| formula | symmetry | functional | E_f [eV atom⁻¹] |
|---|---|---|---|
| monoclinic In3GaAl2As2P4 | Cm | PET-OMAD-S (machine-learned potential) | -0.3 |